According to r²SCAN, Al5GaAs6 (space group Pmm2, no. 25) has a lattice parameter a of 4.015 Å, a b lattice parameter of 12.05 Å, a cell length c of 5.670 Å, a ρ of 3.961 g/cm^3, a mean NN distance of 2.457 Å and a mean separation ⟨d⟩ between arsenic and its 4 closest neighbors of 2.458 Å. At the GGA-PBEsol level, a neutral vacancy on the Ti sublattice in BST50 (space group I4mm, no. 107) (30-atom host supercell) (remark: doubtful: the moment doesn't fit the electron count, so bands are partly filled on this k-mesh) shows a total spin magnetic moment of the cell of 3.753 μB and a maximum atom-resolved spin moment of 0.459 μB. According to MACE-MPA-0 (machine-learned potential), a neutral vacancy on the Sc sublattice (site 1 of 2) in GeSc2Te4 (space group I-4m2, no. 119) (35-atom host supercell, chemical potentials taken from the elemental phases) has a formation energy E_f of 3.18 eV. According to GGA-PBEsol, Al2MnMo3 (space group P4mm, no. 99) has a D(E) averaged from about 0.4 eV below to about 0.4 eV above EF of 0.705 states/eV per atom.